DFT results

r2SCAN+rVV10 run on amorphous Si₃N₄ with surface densities of 4.3 NH₂ and 4.3 NH per nm², reaction CH3O3S* + H2O → MeSO3H + OH* at a full inhibitor layer of methanesulfonic acid (bound by MeSO3H + NH2* → CH3SO3* + NH3; 3.4 per nm²), A = 1.16 nm² per cell (remark: one patch of a glass that a learned potential made; the slab has a lower form) finished: Bader partial charge on the reacting Si atom in the transition-state structure = 3.19 e, Bader partial charge on the reacting H atom in the transition-state structure = 0.63 e
r2SCAN+rVV10 run on non-crystalline SiO₂ with 4.1 surface OH groups per square nanometer, reaction OctSH → C8H17S* + H* (by S-H scission, opening one of the surface's Si-O bonds; OctSH = 1-octanethiol), A = 2.90 nm² per cell (remark: one patch of a glass that a learned potential made; the slab has a lower form) finished: Bader partial charge on the reacting Si atom in the transition-state structure = 3.25 e, Bader partial charge on the reacting O atom in the transition-state structure = -1.56 e, Bader partial charge on the reacting S atom in the transition-state structure = -0.57 e, Bader partial charge on the reacting H atom in the transition-state structure = 0.49 e